Crystal & Symmetry & System & Theory & Result \\
\hline
Li₂InNiF₈ & Cmmm & at 9 gigapascals & DFT-HSE06 & longest center-to-vertex distance in the Ni coordination polyhedron 1.899 Å; relative volume change -10.12 % \\
TlPS₃ & Immm & - & DFT-r2SCAN & optical absorption threshold at 10 per micron 3.451 eV; reflectance R at λ = 589 nm 21.33 %; 589 nm refractive index 2.716; extinction coefficient k at 589 nm 0.016; 193 nm refractive index 1.930; extinction coefficient k at 193 nm 1.511 \\